r2SCAN+rVV10 run on a free-standing (001) film of 3 cation layers cut from monoclinic (P21/c) Hf0.5Zr0.5O2, Hf and Zr in alternate planes, bare (remark: not checked against measurements; it may have no barrier to the lower form; only metastable) finished: average bond length of 2-fold coordinated O at the surface with the higher vacuum level = 2.03 Å, mean QTAIM charge of O coordinated by 2 cations at the surface with the higher vacuum level = -1.27 e, average bond length of 3-fold coordinated O at the surface with the higher vacuum level = 2.05 Å, mean QTAIM charge of O coordinated by 3 cations at the surface with the higher vacuum level = -1.28 e, average bond length of 4-fold coordinated O at the surface with the higher vacuum level = 2.25 Å, mean QTAIM charge of O coordinated by 4 cations at the surface with the higher vacuum level = -1.37 e
r2SCAN+rVV10 run on freestanding (001)-oriented ZrO2 thin film 3 cation layers thick, cut from the ferroelectric orthorhombic Pca2_1 phase, polar along c, both faces bare and identified by their as-cleaved polarity (remark: not checked against measurements; the film left that phase as it relaxed, and what it became depends on the search) finished: mean M–(μ_2-O) bond distance on the face with negative bound charge = 2.03 Å, ⟨q_Bader⟩ of O bound to 2 cations at the P− face = -1.28 e, mean M–(μ_3-O) bond distance on the face with negative bound charge = 2.11 Å, ⟨q_Bader⟩ of O bound to 3 cations at the P− face = -1.33 e
r2SCAN+rVV10 run on unsupported (101) nanosheet comprising 5 cationic layers of orthorhombic Pbcn-HfO2, bare slab, Miller indices for a 4.9 × 5.7 × 5.2 Å cell (remark: not checked against measurements) finished: ⟨M–O⟩ bond length of 2-coordinated surface O atoms = 2.00 Å, mean Bader charge of 2-coordinate oxygen at the surface = -1.26 e, ⟨M–O⟩ bond length of 3-coordinated surface O atoms = 2.14 Å, mean Bader charge of 3-coordinate oxygen at the surface = -1.34 e